Q: What does scalar-relativistic r2SCAN give for an isolated pair of neutral P and Cs atoms (lowest electronic state found)?
A: The highest occupied orbital energy (2 Å apart) is -4.05 eV, the highest occupied orbital energy (2.2 Å apart) is -3.88 eV, the highest occupied orbital energy (2.4 Å apart) is -3.54 eV and the highest occupied orbital energy (2.6 Å apart) is -3.24 eV.

Q: What does transition-state theory on rev-vdW-DF2//r2SCAN+rVV10 give for the reaction Ru(PhEt)(Et-chd) → Ru(PhEt)* + Et-chd* (Ru(PhEt)(Et-chd) = (1-ethyl-1,4-cyclohexadiene)(ethylbenzene)ruthenium) at a full inhibitor layer of butanal (bound by butanal → C4H7O* + ½ H2; 3.8 per nm²), less one molecule per cell, on bare (0001) face of ruthenium (surface cell area 1.57 nm², p = 10 Pa) (remark: not checked against measurements; from a constrained structure, not a true saddle; the inhibitors move aside, over an unknown barrier; with estimated vibrations)?
A: The log10 of the rate constant of the reaction from the adsorbed state in s⁻¹ (250 °C) is -3.2.

Task: estimate the r2SCAN+rVV10 result for the etch step (*Ge)(*Si)SiF2 + F2(g) → (*Si)SiF3 + *GeF (F2 breaking the Si-Ge back bond; once the site has reacted with 1 F2) on Si0.5Ge0.5(100)-(2×1), with one F on each dimer atom (at a site where one Si atom starts bonded to F at 1.59, F at 1.59, Si at 2.34, Ge at 2.38 Å, 1.22 nm² cell) (remark: one random arrangement of the alloy).
Answer: length of the new Si-F bond in the product 1.62 Å and length of the new Ge-F bond in the product 1.86 Å

Task: estimate the PBEsol ΔSCF on r2SCAN+rVV10 geometries result for a Hf atom (bonded to 10 C and 2 Cl, and to 2 Mo of the surface) of intact adsorbed HfCp2Cl2 on adsorbate-free Mo (110) facet (coverage = 0.89/nm2) (remark: not checked against measurements; at best metastable, as a reacted form is lower; less sure for a transition metal in a compound).
Answer: core-level Hf 4f7/2 binding-energy shift (relative to Hf bonded to 2 Cl and 10 C in gaseous HfCp2Cl2, after adding the adsorbate-free surface's work function) -1.12 eV

Task: estimate the scalar-relativistic r2SCAN result for a pair of neutral Sc and As atoms in vacuum (lowest-energy state found, separate α and β spatial orbitals).
Answer: expectation value of S² (0.25 Å apart) 0.00, expectation value of S² (0.3 Å apart) 0.00, expectation value of S² (0.35 Å apart) 0.00, expectation value of S² (0.4 Å apart) 0.00, expectation value of S² (0.45 Å apart) 2.01 and expectation value of S² (0.5 Å apart) 2.01

Q: What does PBE0-D3(BJ)/SMD//B3LYP-D4 give for aqueous Si-N scission with F⁻ as the etching species (Si(NH2)3-N(CH3)SiH3 cluster for SiCN) (1 M etchant, 3 more waters treated explicitly, associative channel) (remark: this method missed its lab check; ωB97M-V's Si-N barriers are far below those from measured etch rates)?
A: The Gibbs energy barrier at 25 °C (largest rise from the reactants or any minimum reached first) is 73.7 kJ/mol and the log10 of the Eyring rate per bond in s⁻¹ (25 °C, 1 mol/L of etchant) is -0.1.

Task: estimate the PBE0-D3(BJ) result for the gas-phase reaction TaMeF4 → TaMeF3 + F.
Answer: Ta-F distance to the leaving ligand in the reactant 1.876 Å, total Wiberg-Mayer bond order to the leaving ligand 0.80, relaxed force constant of the bond that breaks 440 N/m, Bader charge on the leaving ligand in the reactant -0.68 e and electronic dissociation energy to unrelaxed fragments 666 kJ/mol

Q: What does rev-vdW-DF2 give for CHCC* dissociation into CH* and C2* on the Al/Co-terminated CoAl(110) surface (remark: the barrier may be too low, as DFT didn't follow the whole path)?
A: The C-C distance in the transition state (breaking bond) is 1.98 Å, the magnitude of the transition state's imaginary frequency (rigid slab) is 294 cm-1, the net Bader charge on the adsorbate in the transition state is -2.23 e and the zero-point correction to the forward barrier is -0.05 eV.

Q: What does DD-r2SCAN give for a substitutional silver atom (Ag_C) in cubic C in Fd-3m (energetically preferred configuration in each charge state) (remark: the spin is unsure)?
A: The transition level above valence band (+1/0) is 1.55 eV, the pressure coefficient of the transition level's height above the valence band (+1/0) is 3 meV/GPa and the pressure coefficient of the transition level's depth below the conduction band (+1/0) is 3 meV/GPa.

Q: What does r2SCAN give for a substrate-free layer, 4.91 nm thick, parallel to the (111) plane of cubic CoSi2 in Fm-3m (atomic layers: 48, termination: Si on Co (both surfaces), as-cut outer layer spacing: 0.77 Å)?
A: The density of states at the Fermi level is 0.378 states/(eV atom).

Task: estimate the harmonic transition-state theory on RPBE//rev-vdW-DF2 result for the surface reaction [Al(CH3CH(CH2)CH3)Cl]_ad → [Al(CH3CH(CH2)CH3)]_ad + Cl_ad on γ-TiAl(110) terminated by Al.
Answer: log10 of the forward rate constant in s⁻¹ (200 °C) 10.8, log10 of the forward rate constant in s⁻¹ (300 °C) 11.1, log10 of the forward rate constant in s⁻¹ (400 °C) 11.3 and log10 of the backward rate constant in s⁻¹ (300 °C, per site at unit coverages) 11.6

Q: What does LDA give for layered perovskite Sr3Ti2O7 (Ruddlesden-Popper type) with Ca occupying 4 of the Sr sites in every 2 formula units (lowest arrangement found, stress-free, space group Cmc21, the ideal Ruddlesden-Popper cell's axes a ≤ b) (remark: not checked against measurements)?
A: The lattice constant a is 3.838 Å, the lattice constant b is 3.838 Å, the lattice constant c is 19.072 Å, the volume per formula unit is 140.44 Å³, the mean bond angle at the anions that join octahedra is 165.6 degrees and the largest deviation of a cell angle from 90° is 0.6 degrees.

Q: What does PBE0-D3(BJ)//ωB97X-D3(BJ) give for the gas-phase dissociative electron attachment e⁻ + SiMeF2 → SiMeF⁻ + F (remark: not checked against measurements)?
A: The thermochemical threshold energy at 0 K is 4.70 eV.

Q: What does LDA give for polar orthorhombic (Pca21) HfO2 with Al on 6.25% of the cation sites and compensating vacancies on 1.56% of the O sites (in-plane cell vectors of the polar phase's (001) plane scaled by +2% biaxial strain, own orientation of lowest energy, one special quasi-random Hf30Al2O63 cell) (remark: not checked against measurements)?
A: The shortest edge of the pseudocubic cell is 4.898 Å, the middle edge of the pseudocubic cell is 5.058 Å and the longest edge of the pseudocubic cell is 5.270 Å.

Task: estimate the optB88-vdW on rev-vdW-DF2 geometries result for an ordered monolayer of the alkene C14H25F3 (Si-H* + R-CH=CH2 → Si-CH2CH2R*, R = 12,12,12-trifluorododecyl) on H–Si(111) (one H on each surface Si) (remark: not checked against measurements; a small difference, which magnifies errors).
Answer: reaction energy per added molecule (on going from 3.13 to 3.91 per nm², negative if favourable) -3.1 eV

Task: estimate the rev-vdW-DF2 result for monoclinic RhI3 in C2/m.
Answer: highest phonon frequency, without LO-TO splitting 210 cm-1, zero-point energy 0.022 eV/atom and vibrational entropy at 298 K per mole of formula units 174.1 J/(mol K)